| formula | symmetry | case | functional | remark | result |
|---|---|---|---|---|---|
| V3WRu2 | - | (010) film, about 13 Å thick ({110} on the underlying cubic axes), with Co for the outermost Ru | DFT-HSE06 | - | calculated bandgap energy 0.00 eV |
| Ti2Ni | Fd-3m | - | N12 | - | electronic density of states near the Fermi level (within about 0.4 eV) 1.559 states/eV per atom |
| LaRhAl2 | Cmcm | - | DFT-PBEsol | - | cell volume per atom 19.8 A^3/atom |
| 2H-CuAlO2 | P63/mmc | B substituting for Cu, 1 in 8 | DFT-HSE06 | doubtful: it includes the strain energy of another functional's geometry | energy of substitution 2.66 eV |
| AgCu2 | - | (11-20) film, about 8 Å thick ({211} on the underlying cubic axes) | DFT-PBEsol | - | electron work function 4.52 eV |
| Cs2RhF4Cl2 | #139 | (100) slab, 10.4 Å slab | HSE03 | - | largest atomic spin magnetic moment 0.694 Bohr magnetons |
| SnGe11 | #146 | V_Sn^{×} center, 48-atom supercell | HSE03 | - | electronic density of states near the Fermi level (within about 0.4 eV) 0.144 states/eV per atom |
| CoRhAs2P2 | Pc | - | optPBE-vdW | doubtful: it includes the strain energy of another functional's geometry | mixing enthalpy with respect to P21/c RhAsP and P21/c CoAsP 18.64 meV/atom |